First-principles data

When trigonal RbCaNpCl₆ (P3̄1c, trigonal) is calculated with r2SCAN+U, the calculated Eg (direct) is 2.93 eV and the calculated band gap with SOC is 2.75 eV.

We ran r2SCAN+rVV10 on monoclinic C₁₄H₁₄CoN₈O₂ (P2₁/c, monoclinic) and found that its calculated Eg (direct) is 1.14 eV.

When Tl4SnSe4 (P21/c) is calculated with HSE06, the calculated Eg (direct) is 1.71 eV, the calculated band gap with SOC is 1.53 eV and the calculated direct gap Eg,dir with spin-orbit coupling included is 1.62 eV. Measurements on it find a band gap of 1.5 eV.

We ran r2SCAN+rVV10 on C16H16N2O3S (P-1) and found that its calculated Eg (direct) is 2.61 eV.